Calculated properties

Zr-Cu-Al compound ZrCuAl (space group Imma, no. 74), hafnium at the zirconium position, with 12.5% hafnium; r2SCAN; density of states N(E) averaged over approximately E_F ± 0.4 eV: 0.903 states/eV per atom
Zr5Te6 (space group P-3m1), Br substituting for Te (site 3 of 3), 1 in 18; optB86b-vdW; density of states N(E) averaged over approximately E_F ± 0.4 eV: 0.620 states/eV per atom